Calculated properties

amorphous Al2O3 surface with OH at an areal density of 7.2 nm⁻², C atom (bonded to 3 H and Al; one of 2 alike) of intact adsorbed AlHMe2, θ = 0.90 nm⁻² by HSE06 ΔSCF on r2SCAN+rVV10 geometries (remark: not checked against measurements; one small patch, and a learned potential made the glass; the surface is metastable, as it has a lower form; a bond of the surface opens) => core-level C 1s binding-energy shift (relative to C bonded to 3 H and Al in gaseous AlHMe2) -1.42 eV
bare MgO(100) surface, intact adsorbed SiH2Cl2, θ = 0.71 nm⁻² by r2SCAN on r2SCAN+rVV10 geometries (remark: a bond of the surface opens) => adsorption-induced vacuum level shift ΔE_vac (relative to the surface without adsorbate) 0.94 eV
a free-standing (101) film of 5 cation layers cut from monoclinic (P21/c) ZrO2, bare by one-shot HSE06 on r2SCAN+rVV10 orbitals and geometries (remark: not checked against measurements; the k-mesh can miss a band edge) => mean ionization potential (IP) of the top and bottom surfaces 7.36 eV, mean electron affinity of the two faces 1.71 eV, calculated Eg (counting any surface states) 5.7 eV
amorphous In-Ga-Zn oxide (In:Ga:Zn = 3:1:2), O atom (bonded to 2 In and 1 Ga; 3.59 Å from the defect) at interstitial H (charge +1; as a hydroxyl; nearest metals In at 2.5 Å, Zn at 2.5 Å, Zn at 2.5 Å, Ga at 2.7 Å and Ga at 3.0 Å) by HSE06 on r2SCAN geometries (remark: such values missed their lab check; a learned potential made the glass) => ¹⁷O C_Q 6.13 MHz
decomposition of adsorbed HI to H and I adatoms on the Si-terminated (10-11) face of hexagonal-phase MoSi2 by rev-vdW-DF2 => breaking I-H bond distance at the TS 1.83 Å, transition-state imaginary-mode wavenumber with immobile slab atoms, sign dropped 125 cm^-1, net QTAIM charge on the adsorbate in the transition state -0.15 e, ZPE correction to the forward barrier -0.04 eV
a-InZnO (In:Zn = 1:3), O atom (bonded to 1 In and 3 Zn at 1.96 to 2.12 Å), pristine structure from quench run 2 by HSE06 on r2SCAN geometries (remark: such values missed their lab check; a learned potential made the glass) => ¹⁷O C_Q 3.19 MHz
zinc-blende GaSb (space group F-43m), interstitial Ru, in the growth that favours it most, with chemical potentials relative to the elements of -0.71 eV for Ru by r2SCAN+rVV10 with HSE06 band edges (remark: an unsure finite-size correction; a lower state may be missing; the guest may have taken a host atom's site; not checked against measurements) => E_f(q = +1, EF = E_VBM) 2.94 eV
the aqueous cleavage of the Si-Si bond of SiH2(OH)-Si(GeH3)3 (a cluster model of SiGe) by HF2⁻, 3 further explicit waters, etchant at 1 mol/L, associative path by ωB97M-V/SMD//B3LYP-D4 (remark: this method missed its lab check) => gas-phase electronic component of the free-energy barrier at 25 °C -95.5 kJ mol⁻¹, ΔΔG‡_solv (continuum model, 25 °C) 79.9 kJ mol⁻¹, ΔZPE term of the free-energy barrier ΔG‡ at 25 °C 12.9 kJ mol⁻¹, thermal enthalpy component of the free energy barrier at 25 °C -2.1 kJ mol⁻¹, −TΔ‡S (25 °C) 61.3 kJ mol⁻¹
the aqueous cleavage of the Si-O bond of Si(OH)3-OSiH3 (a cluster model of SiO2) by water, 2 further explicit waters, in pure water, associative path by PBE0-D3(BJ)/SMD//B3LYP-D4 (remark: this method missed its lab check; the change with temperature is unreliable) => log₁₀(k_TST/s⁻¹) per bond (pure H₂O, 80 °C) -1.9, log₁₀(k_TST/s⁻¹) per bond (pure H₂O, 160 °C) -1.2
gaseous PdH(acac), name: (acetylacetonato)hydridopalladium by ωB97M-V//ωB97X-D3(BJ) => energy change on relaxation and rearrangement of the cation after vertical ionization -2.08 eV, anion relaxation energy (E_relaxed − E_neutral geometry) -0.47 eV
lutetium-doped wurtzite GaN (4.17% of cation sites), zero stress, one Ga46Lu2N48 special quasirandom structure (SQS) by DFT (LDA) (remark: not checked against measurements) => low-frequency dielectric constant for E ⊥ c, clamped cell 9.87, static dielectric constant along c at fixed strain 10.93
a free-standing (111) film of 5 cation layers cut from polar orthorhombic (Pca21) Hf0.5Zr0.5O2, polar axis c, Hf and Zr in alternate planes, with 4 × (O replaced by NH) on each face per 45 Å² cell by r2SCAN+rVV10 (remark: not checked against measurements; includes the effect of the field from its faces' net charge) => surface excess stress per side of the slab, parallel to the 7.14 Å cell axis (negative if compressive) 1.38 N/m, excess stress per surface transverse to the 7.14 Å cell edge (positive values tensile) 2.23 N/m, excess shear stress per face along the 7.14 Å cell edge (absolute value) 0.12 N/m
amorphous In-Ga-Zn oxide (In:Ga:Zn = 3:1:1), O atom (bonded to 2 In and 1 Zn; 3.85 Å from the defect) at an O vacancy (charge +2; the missing O was bonded to 2 In and 2 Zn; nearest metals In at 2.0 Å, Zn at 2.3 Å, Zn at 2.3 Å, In at 3.0 Å and Zn at 3.4 Å) by LAK on r2SCAN geometries (remark: such values missed their lab check; a learned potential made the glass; includes a lasting rearrangement of the glass) => ¹⁷O C_Q 2.58 MHz
(0001) face of beta-Si3N4 bearing 6.0 NH2 and 6.0 NH species per square nanometre, Cl atom (in Cl4H5HfN3Ta; bonded to Ta; Cl-Ta 2.40 Å) of the adsorbed product of the step Hf-N-H* + TaCl5 → Hf-N-TaCl4* + HCl (earlier: HfCl4 binds at N-H and loses Cl as HCl, then NH3 replaces the grafted group's Cl with NH2, releasing HCl (three times)), θ = 0.67 nm⁻² by r2SCAN on r2SCAN+rVV10 geometries (remark: the product may have lower forms) => Bader atomic charge q(Cl) in the electronic ground state -0.63 e, Bader charge on core-ionised Cl, counting the hole's positive charge 0.06 e, adsorbate Bader electron gain in the core-hole state (overstates charge transfer) 0.15
indium-doped wurtzite AlN (41.7% of cation sites), zero stress, one Al28In20N48 special quasirandom structure (SQS) by DFT-HSE06 (remark: this method missed its lab check) => calculated Eg (counting any defect levels) 2.9 eV
single S atom on freestanding graphene with one C monovacancy by r2SCAN+rVV10 (remark: only between two bound sites, not for getting free) => zero-point correction to the barrier to pass through the sheet from where it lands 0.00 eV